Within DFT (r2SCAN), monoclinic ZrRh₂ (space group C2/m, #12) is found to have a wavelength of the dip in reflectivity of 530 nm and a R_min at the reflectivity dip of 53 %.
rhombohedral La₄Rh₂I (space group R3̄m, #166) was studied in r2SCAN+rVV10, where its wavelength of the dip in reflectivity equals 490 nm and its R_min at the reflectivity dip equals 37 %.
Ca2Zn3InGa4 (space group P-4m2) was studied in DFT (r2SCAN), where its wavelength of the dip in reflectivity equals 560 nm and its R_min at the reflectivity dip equals 53 %.
rhombohedral Y₂Sc₃ (space group R3̄m, #166) was studied in DFT (r2SCAN), where its wavelength of the dip in reflectivity equals 410 nm and its R_min at the reflectivity dip equals 43 %.
cubic PdPtAgSb (space group F4̄3m, #216) was studied in DFT (r2SCAN), where its wavelength of the dip in reflectivity equals 640 nm and its R_min at the reflectivity dip equals 33 %.
CaLaPdAg (space group F-43m) was studied in DFT (r2SCAN), where its wavelength of the dip in reflectivity equals 450 nm and its R_min at the reflectivity dip equals 37 %.
Within DFT (r2SCAN), orthorhombic BaMgAl (space group Pnma, #62) is found to have a wavelength of the dip in reflectivity of 580 nm and a R_min at the reflectivity dip of 52 %.
tetragonal LaYSb (space group I4/mmm, #139) was studied in r2SCAN+rVV10, where its wavelength of the dip in reflectivity equals 610 nm and its R_min at the reflectivity dip equals 32 %.
Within DFT (r2SCAN), hexagonal CaLa₂Mg₆ (space group P6/mmm, #191) is found to have a wavelength of the dip in reflectivity of 740 nm and a R_min at the reflectivity dip of 64 %.
Within DFT (r2SCAN), tetragonal La₂Rh₃IrGa₄ (space group P4̄m2, #115) is found to have a wavelength of the dip in reflectivity of 630 nm and a R_min at the reflectivity dip of 52 %.
Within DFT (r2SCAN), hexagonal Sc₂Cu₃Zn (space group P6₃/mmc, #194) is found to have a wavelength of the dip in reflectivity of 400 nm and a R_min at the reflectivity dip of 39 %.
SrCu2Si2 (space group I4/mmm) was studied in DFT (r2SCAN), where its wavelength of the dip in reflectivity equals 470 nm and its R_min at the reflectivity dip equals 36 %.